Computed values

Co1 Cu1 Rh4 Ti6 (I4/mmm)
functional: BEEF-vdW
remark: doubtful: the cell and its end members may not have kept one structure
mixing energy relative to Ti₃CoRh₂ and Ti₃CuRh₂ in the P4/mmm structure: 4.595 meV per atom